| Compound | System | Theory | Remark | Result |
|---|---|---|---|---|
| Br loss from SiBr2N(CH3)2* to give SiBrN(CH3)2* and Br* on the Si-terminated (10-11) facet of hexagonal-phase MoSi2 | - | harmonic transition-state theory on r2SCAN+rVV10//rev-vdW-DF2 | the same calculation in rev-vdW-DF2 missed its lab check on barriers; the surface itself rearranges | log10(k_rev/s⁻¹) at 300 °C, per site at unit coverages 3.5 |
| reaction NH* + O* → OH* + N* on Si-terminated CoSi2(111) precovered with 16.1 Si per nm² | lateral cell area: 1.12 nm² | harmonic transition-state theory on optB88-vdW//rev-vdW-DF2 | the same calculation in rev-vdW-DF2 missed its lab check on clean surfaces' barriers; the surface itself rearranges | log10(k_rev/s⁻¹) at 300 °C, per site at unit coverages 5.0 |
| cleavage of adsorbed Si2Cl6 into adsorbed SiCl2SiCl3 and one Cl adatom on the Si-terminated (021) face of TiSi2 in the C49 structure (lattice constants ordered a < c < b) | - | harmonic transition-state theory on RPBE//rev-vdW-DF2 | - | log10(k_rev/s⁻¹) at 300 °C, per site at unit coverages -0.9; log10 of the reactive sticking coefficient at 300 °C -16.4 |
| SiBr3CH3(a) → SiBr2CH3(a) + Br(a) on the Si-terminated (110) face of Mo3Si | - | harmonic transition-state theory on rev-vdW-DF2 | this method missed its lab check on barriers; DFT didn't follow the whole path | log10(k_rev/s⁻¹) at 300 °C, per site at unit coverages -1.1; log10 of the reactive sticking coefficient at 300 °C -0.8 |
| elementary step SiH4* → SiH3* + H* on Br-covered Mo(110) with 3.6 preadsorbed Br atoms per nm² | lateral cell area: 1.12 nm² | harmonic transition-state theory on rev-vdW-DF2 | this method missed its lab check on clean surfaces' barriers; an adsorbed state may be short-lived | log10(k_rev/s⁻¹) at 300 °C, per site at unit coverages 7.3 |
| dissociation of adsorbed CH3N into adsorbed CH2N and an adsorbed H atom on Si-terminated PtSi(011) (axes b < a < c) | - | harmonic transition-state theory on RPBE//rev-vdW-DF2 | - | log10(k_rev/s⁻¹) at 300 °C, per site at unit coverages 4.2 |
| Al(CH3)3Cl* + Rh(CO)2* → Al(CH3)2Cl* + Rh(CH3)(CO)2* on Rh(111) | - | harmonic transition-state theory on rev-vdW-DF2 | this method missed its lab check on barriers; the barrier may be too low, as DFT didn't follow the whole path; only an estimate, as no saddle converged | log10(k_rev/s⁻¹) at 300 °C, per site at unit coverages 1.1 |
| the reaction Nb(CH2)(CH3)2Cl2* → Nb(CH3)2Cl2* + CH2* on Si-terminated NbSi2(10-12) | - | harmonic transition-state theory on RPBE//rev-vdW-DF2 | the surface itself rearranges; the barrier may be far too high, as the path may not begin at the reactant's lowest pose | log10(k_rev/s⁻¹) at 300 °C, per site at unit coverages -1.7 |
| SiHI2(a) → SiHI(a) + I(a) on the Si-terminated (10-12) face of TaSi2 | - | harmonic transition-state theory on r2SCAN+rVV10//rev-vdW-DF2 | the same calculation in rev-vdW-DF2 missed its lab check on barriers; the surface itself rearranges; no saddle, as the path falls straight to the products | log10(k_rev/s⁻¹) at 300 °C, per site at unit coverages 3.8 |
| Al(Me-amd)I2* → Al(Me-amd)I* + I* on the Al/Ni-terminated NiAl(110) surface | Me-amd: N,N'-dimethylacetamidinate | harmonic transition-state theory on r2SCAN+rVV10//rev-vdW-DF2 | the same calculation in rev-vdW-DF2 missed its lab check on barriers; an earlier saddle may be higher | log10(k_rev/s⁻¹) at 300 °C, per site at unit coverages 7.3; log10 of the reactive sticking coefficient at 300 °C 0.0 |
| the reaction Ru(Me-amd)(CO)* → Ru(Me-amd)* + CO* on Ru(10-11) | Me-amd: N,N'-dimethylacetamidinate | harmonic transition-state theory on optB88-vdW//rev-vdW-DF2 | the same calculation in rev-vdW-DF2 missed its lab check on barriers | log10(k_rev/s⁻¹) at 300 °C, per site at unit coverages 8.7 |
| the reaction CH* → C* + H* on Al/Sc-terminated Al3Sc(111) | - | harmonic transition-state theory on r2SCAN+rVV10//rev-vdW-DF2 | the same calculation in rev-vdW-DF2 missed its lab check on barriers; an adsorbed atom has sunk below the surface | log10(k_rev/s⁻¹) at 300 °C, per site at unit coverages -2.5 |
| surface reaction W(CH2)(CH3)5_ads → W(CH3)5_ads + CH2_ads over W(110) | - | harmonic transition-state theory on RPBE//rev-vdW-DF2 | a lower path, on which other bonds change too, may exist; a reactant or product has no intact minimum | log10(k_rev/s⁻¹) at 300 °C, per site at unit coverages -1.9 |
| AlClI(a) → AlI(a) + Cl(a) on the Al-terminated (110) face of Al3Ta | - | harmonic transition-state theory on r2SCAN+rVV10//rev-vdW-DF2 | the same calculation in rev-vdW-DF2 missed its lab check on barriers; the surface itself rearranges | log10(k_rev/s⁻¹) at 300 °C, per site at unit coverages 12.7 |
| formation of SiI* and iPr-AMD* from SiIN(C(CH3)(NCH(CH3)2))(CH(CH3)2)* on δ-Ni2Si(100) terminated by nickel (unit cell edges b < a < c) | iPr-amd: N,N'-diisopropylacetamidinate | harmonic transition-state theory on rev-vdW-DF2 | this method missed its lab check on barriers; a bond is so stretched that an adsorbate may be little more than its pieces; the surface itself rearranges; the barrier may be too low, as DFT didn't follow the whole path | log10(k_rev/s⁻¹) at 300 °C, per site at unit coverages 5.2 |
| elementary step RuH2(PF3)2* + * → RuH2(PF3)* + PF3* on Al-terminated RuAl(100) | - | harmonic transition-state theory on optB88-vdW//rev-vdW-DF2 | the same calculation in rev-vdW-DF2 missed its lab check on barriers; an adsorbate has partly split | log10(k_rev/s⁻¹) at 300 °C, per site at unit coverages -0.8 |
| the reaction Al(CH3CH(CH2)CH3)3Cl* + Rh(PF3)2* → Al(CH3CH(CH2)CH3)2Cl* + Rh(CH3CH(CH2)CH3)(PF3)2* on Al/Rh-terminated RhAl(110) | - | harmonic transition-state theory on RPBE//rev-vdW-DF2 | an adsorbate has partly split | log10(k_rev/s⁻¹) at 300 °C, per site at unit coverages -0.9 |
| reaction of adsorbed TiHBr3 with adsorbed H to give adsorbed TiBr3 and adsorbed H2 on Al-terminated γ-TiAl(110) | - | harmonic transition-state theory on r2SCAN+rVV10//rev-vdW-DF2 | the same calculation in rev-vdW-DF2 missed its lab check on barriers; the energy of spin polarization is rev-vdW-DF2's; the saddle is only one stage's, and another may be higher; a lower path, on which other bonds change too, may exist; DFT didn't follow the whole path; the slab's lower magnetic state isn't used | log10(k_rev/s⁻¹) at 300 °C, per site at unit coverages 6.7 |
| CH3CH2OH* + Cl* → CH3CH2O* + HCl* on Cu(111) | - | harmonic transition-state theory on r2SCAN+rVV10//rev-vdW-DF2 | the same calculation in rev-vdW-DF2 missed its lab check on barriers | log10(k_rev/s⁻¹) at 300 °C, per site at unit coverages 11.4 |
| the reaction W(CH2)* → W* + CH2* on Si-terminated tetragonal WSi2(112) | - | harmonic transition-state theory on rev-vdW-DF2 | this method missed its lab check on barriers; the surface itself rearranges | log10(k_rev/s⁻¹) at 300 °C, per site at unit coverages 5.9 |
| the reaction SiH3CH3* → SiH2CH3* + H* on Ni/Si-terminated NiSi(111) | - | harmonic transition-state theory on RPBE//rev-vdW-DF2 | - | log10(k_rev/s⁻¹) at 300 °C, per site at unit coverages -0.1; log10 of the reactive sticking coefficient at 300 °C -7.4 |
| dissociation of adsorbed SiCl3F into adsorbed SiCl3 and an adsorbed F atom on Si-terminated IrSi(011) (axes b < a < c) | - | harmonic transition-state theory on RPBE//rev-vdW-DF2 | the path may rise further; only an estimate, as no saddle converged; further bonds break past the saddle | log10(k_rev/s⁻¹) at 300 °C, per site at unit coverages -6.5; log10 of the reactive sticking coefficient at 300 °C -15.7 |
| TiHBr3(a) → TiBr3(a) + H(a) on the Al-terminated (110) face of Al3Ti | - | harmonic transition-state theory on r2SCAN+rVV10//rev-vdW-DF2 | the same calculation in rev-vdW-DF2 missed its lab check on barriers; may include the slab's own magnetism; the program warned about an electronic state | log10(k_rev/s⁻¹) at 300 °C, per site at unit coverages 9.6 |
| the reaction Mo(NH2)I* → Mo(NH2)* + I* on Mo/N-terminated β-Mo2N(001) | - | harmonic transition-state theory on optB88-vdW//rev-vdW-DF2 | the same calculation in rev-vdW-DF2 missed its lab check on barriers | log10(k_rev/s⁻¹) at 300 °C, per site at unit coverages 11.6 |